NbSi [Pnma] by optB88-vdW (remark: doubtful: it includes the strain energy of another functional's geometry) -> E_form -0.43 eV/atom
monoclinic Pb4S2SnTe3 [Cm] by optB86b-vdW -> hole effective mass mh* harmonically averaged over directions 0.121 m_e